zinc selenide, Cl dopant on a Se site (ClSe), charge +1, atom: Zn with 3 Se at 2.41 Å and 1 Cl at 2.63 Å, 2.6 Å from the defect by PBEsol ΔSCF on r²SCAN geometries (remark: such values missed their lab check, which had only other elements) → core-level Zn 2p binding-energy shift (relative to the perfect crystal) 0.64 eV
4H-silicon carbide, Ga–Ti defect pair (GaSi–TiSi), polytype: 4H, defect charge: 0, total spin: 1/2, sites: hexagonal Si and quasi-cubic Si, approx. defect point group: Cs by PBEsol on HSE06 geometries (remark: probably depends on the cell's size) → net spin on all the C atoms 0.90 electrons, net spin on all the Ga atoms 0.02 electrons, net spin on all the Si atoms 0.08 electrons, net spin on all the Ti atoms 0.00 electrons
single Cr atom adsorbed at an A-type, square-microfaceted step of Ni(111) by transition-state theory on r²SCAN+rVV10 with RPBE's prefactor (remark: this method missed its lab check on barriers; only a scale, as the barrier is under 3 kT) → rate per path of hopping on the terrace (25 °C) 2.2e+11 s⁻¹, rate per path of hopping on the terrace (100 °C) 3.3e+11 s⁻¹, rate per path of hopping on the terrace (250 °C) 5.1e+11 s⁻¹, rate per path of hopping on the terrace (400 °C) 6.5e+11 s⁻¹
bare AlN(10-10), ordered monolayer of the carboxylic acid C3H6O2 (R-COOH → RCOO* + H*, R = ethyl, H* on a surface anion), 4.32 molecules per nm², 2 per cell by optB88-vdW on rev-vdW-DF2 geometries (remark: not checked against measurements) → reaction energy per molecule (from the uncoated surface and the gas, negative if favourable) -4.33 eV
amorphous In-Ga-Zn oxide (In:Ga:Zn = 3:2:1), Ga atom (bonded to 5 O; 2.69 Å from the defect) at an O vacancy holding one H (charge +1; as H on metal; the missing O was bonded to 2 In, 1 Ga and 1 Zn; nearest metals In at 2.0 Å, In at 2.1 Å, Ga at 2.7 Å, Zn at 2.9 Å and Zn at 3.0 Å) by HSE06 on r²SCAN geometries (remark: such values missed their lab check; a learned potential made the glass) → quadrupole coupling C_Q of ⁷¹Ga -19.2 MHz
α-cristobalite SiO2(101) with 4.9 Q³ silanols/nm², surface O atom (bonded to Si, and to V of the adsorbate; 0.4 Å below the adsorbate-free surface's top heavy atom) beside the adsorbed product of the step O-H* + VCl4 → O-VCl3* + HCl, θ = 0.61 nm⁻² by r²SCAN ΔSCF on r²SCAN+rVV10 geometries (remark: its lab check passed, but had no case like this; the product may have lower forms) → core-level O 1s binding energy (from the vacuum level of the adsorbate-free surface, calibrated to one measured line) 537.54 eV, core-level O 1s binding-energy shift (relative to the substrate's own line) -0.43 eV, initial-state part of the O 1s shift (relative to the substrate's own line) 0.71 eV, final-state (screening) part of the O 1s shift (relative to the substrate's own line) -1.14 eV
amorphous indium-zinc oxide (5:1 In:Zn), O atom (bonded to 3 In; 3.26 Å from the defect) at an O vacancy holding one H (charge +1; as H on metal; the missing O was bonded to 3 In; nearest metals In at 2.1 Å, In at 2.3 Å, In at 2.4 Å, Zn at 3.1 Å and In at 3.8 Å) by HSE06 on r²SCAN geometries (remark: such values missed their lab check; a learned potential made the glass) → quadrupole coupling C_Q of ¹⁷O -5.23 MHz
amorphous multicomponent oxide with In, Ga and Zn cations in a mole ratio of 3:1:1, O atom (bonded to 2 In and 1 Ga; 3.95 Å from the defect) at an O vacancy with one H 2.2 Å away (charge -1; as H on metal; the missing O was bonded to 4 In; the metals nearest to the vacant site are In at 1.8 Å, In at 2.0 Å, In at 2.4 Å, In at 2.6 Å and In at 3.7 Å) by LAK on r²SCAN geometries (remark: such values missed their lab check; a learned potential made the glass; it may ionize in a larger cell; metals trap two of the electrons, and in HSE06 such forms are almost never as stable as charge +1) → quadrupole coupling C_Q of ¹⁷O 4.63 MHz
diamond-structure Si (Fd-3m) in which V replaces 1.56% of the atoms (N_V = 7.7×10²⁰ cm⁻³), periodic charge-neutral doping, pristine r2SCAN lattice constants, SOC not included by HSE06 on r²SCAN geometries (remark: not checked against measurements; its carriers are neither clearly free nor bound) → band velocity relative to the undoped band's (corrected for the array's band folding, valence band, at the level that one hole per dopant would reach) 0.75, spectral weight kept by the unfolded band (valence band, at the level that one hole per dopant would reach) 71 %, share of the band on V (valence band, at the level that one hole per dopant would reach) 15 %, share of the band on the replaced atom before doping (valence band, at the level that one hole per dopant would reach) 1.6 %
silicon, Bi–Se defect pair (BiSi–SeSi), μ_tot(q = +1) = 0 μB, μ_tot(q = 0) = 1 μB by DD-r²SCAN (remark: it has rearranged away from the named sites) → mass-weighted displacement ΔQ between the charge states (+1/0) 0.92 amu^½ Å, largest displacement of an atom between the charge states (+1/0) 0.08 Å
ditantalum nitride in P-31m, no. 162, In dopant on a Ta site (InTa) by DFT-r2SCAN → Bader charge of In 0.39 e, magnetic moment of In 0 μB, relaxation volume 4.2 Å³, shortest In-N distance 2.33 Å, shortest In-Ta distance 2.92 Å
ordered Hf0.5Zr0.5O2 in Pc, no. 7, La–Y defect pair (LaHf–YHf), ferroelectric orthorhombic phase with alternating (001) planes of Hf and Zr, q = 0 by DFT-r2SCAN (remark: such values missed their lab check) → initial-state O 1s binding-energy shift from the perfect crystal (one atom 1.5 Å from the defect's centre) 3.03 eV, initial-state O 1s binding-energy shift from the perfect crystal (one atom 1.8 Å from the defect's centre) 0.00 eV, initial-state O 1s binding-energy shift from the perfect crystal (one atom 2.2 Å from the defect's centre) -0.20 eV, initial-state O 1s binding-energy shift from the perfect crystal (one atom 2.7 Å from the defect's centre) 2.84 eV, initial-state O 1s binding-energy shift from the perfect crystal (one atom 2.8 Å from the defect's centre) -0.18 eV, initial-state O 1s binding-energy shift from the perfect crystal (one atom 2.9 Å from the defect's centre, the lower in value of 2 sorts there) -0.29 eV